DFT (r2SCAN) gives rosiaite (lead metaantimonate) ((0001)-plane biaxial strain: -3%) a mean electron mass of 0.38 electron masses.

hybrid DFT (HSE06) gives hexagonal KTaSe2 [P63/mmc] a mean electron mass of 0.62 electron masses.

LAK predicts that triclinic TiGeSe4O12 [P-1] (remark: doubtful) has a mean electron mass of 3.38 electron masses.

DFT (PBEsol) predicts that karrooite (MgTi2O5) [Cmcm] (+1.8% shear strain between [010] and [100]) (remark: doubtful) has a mean electron mass of 1.77 electron masses.

WC predicts that rhombohedral YAlB2O6 [R-3] has a mean electron mass of 1.35 electron masses.

HLE16 predicts that trigonal AlPSiS [P3m1] has a mean electron mass of 0.50 electron masses.

SG4 gives NaVN2 [Fd-3m] a mean electron mass of 0.21 electron masses.

DFT (r2SCAN) gives tetragonal ordered AlAs0.875Sb0.125 [I-42m] a mean electron mass of 0.32 electron masses.

rev-vdW-DF2 predicts that trigonal ordered W0.5Mo0.5Se0.75Te1.25 [P3m1] ((0001) biaxial strain, ε∥ = -4.5%, ε⊥ = 0) (remark: doubtful: the gap is so narrow that the bands may be inverted) has a mean electron mass of 0.38 electron masses.

DFT (r2SCAN) predicts that Sn2TiGe3Se12 [P1] (remark: doubtful) has a mean electron mass of 2.28 electron masses.

DFT-LDA predicts that monoclinic Ca3MgO12 [C2] has a mean electron mass of 1.88 electron masses.

DFT (PBEsol) predicts that beta-beryllium oxide has a mean electron mass of 0.58 electron masses.

DFT (PBEsol) gives monoclinic Cs2Ag3I2Br3 [C2/m] (remark: doubtful: it relaxed to a cell whose proportions differ from the given one's by over 8%) a mean electron mass of 0.30 electron masses.

DFT (r2SCAN) gives LaInCaTe3 [Cmcm] a mean electron mass of 0.37 electron masses.

SG4 gives CdTiN2 [Pna21] (on the lattice of ZnTiN2) a mean electron mass of 1.52 electron masses.

DFT (r2SCAN) gives triclinic NaAgI6 [P-1] a mean electron mass of 1.20 electron masses.

HISS gives tetragonal Na2SiMoN4 [I-4] ((001)-plane biaxial strain: +1.5%) a mean electron mass of 1.04 electron masses.

DFT (PBEsol) predicts that delafossite silver indium oxide ((11-20)-plane biaxial strain: -2%) has a mean electron mass of 0.33 electron masses.

DFT (PBEsol) gives tetragonal germanium diselenide [I-42d] ((001) biaxial strain, ε∥ = +2.4%, ε⊥ = 0) a mean electron mass of 0.65 electron masses.

DFT-LDA gives triclinic C9H11NO3 [P1] a mean electron mass of 2.74 electron masses.

DFT (PBEsol) predicts that BaSiP2O8 [C2/m] (-1.6% biaxial strain in the (001) plane) has a mean electron mass of 0.51 electron masses.

rev-vdW-DF2 gives NbOBrI2 [C2/m] a mean electron mass of 2.26 electron masses.

DFT (r2SCAN) predicts that trigonal In4GaAlN6 [P3] has a mean electron mass of 0.10 electron masses.

DFT-LDA predicts that triclinic InAu3O6 [P-1] (remark: doubtful) has a mean electron mass of 0.82 electron masses.